First-principles data

| Compound | Space group | System | Method | Result |
|---|---|---|---|---|
| K₂TiSi₃O₉ | No. 176 | - | PBEsol, on the structure from HSE06 | electronic part of the relative permittivity from the PBEsol functional 3.18 |
| LiCuS₄ | No. 33 | anion: S | DFT-r2SCAN | ΔE_hydrolysis (to H₂S) -0.28 eV per H₂O |
| Sr₂Mg₃Ga₅ | No. 21 | - | DFT-r2SCAN | atomic volume 23.0 Å3/atom |
| calcite CaCO3 | R-3c | - | DFT-r2SCAN | computed smallest valence-to-conduction band separation at the same k-point 5.91 eV |
| tetrachlorostannane | No. 215 | - | DFT-HSE06 | computed Eg 4.11 eV |
| Rb₂CdF₄ | No. 139 | gap: HSE06, wavelength: 589, thickness: 500 | an independent-particle absorption spectrum (r2SCAN+rVV10, shifted to HSE06's gap) | computed energy of the absorption threshold above the fundamental gap 1.27 eV; polarization anisotropy of the absorption onset 0.16 eV; absorption coefficient at 589 nm 0.00 per μm; theoretical maximum solar cell efficiency for a film 500 nm thick 0.0 %; refractive index n (λ = 589 nm) 1.48; refractive-index anisotropy at 589 nm 0.004 |
| Hf₂Be₂Zn | No. 65 | - | DFT-r2SCAN | crystallographic density Dx 9.85 g cm⁻³; E_hull (compound itself excluded from the hull) 35 meV/atom; cohesive energy per atom 4.59 eV atom⁻¹; electronic density of states at the Fermi level N(EF) 0.46 per eV per atom |
| filled beta-cristobalite-type CsTaN₂ | No. 227 | - | DFT-r2SCAN | crystallographic density Dx 6.48 g cm⁻³; E_hull (compound itself excluded from the hull) -253 meV/atom; cohesive energy per atom 5.68 eV atom⁻¹ |